Simulation summary

According to r2SCAN, Hf3Rh6Zn2Ga (Immm) has a mean Ga–neighbor distance (8 nearest neighbors) of 2.690 Å. At the r2SCAN level, Ga2HfIn3Pd6 (No. 65) shows a mean Ga–neighbor distance (8 nearest neighbors) of 2.671 Å. According to r2SCAN, GaAlZn4Y6 (No. 12) has a mean Ga–neighbor distance (8 nearest neighbors) of 3.080 Å and a mean Al–neighbor distance (8 nearest neighbors) of 3.119 Å.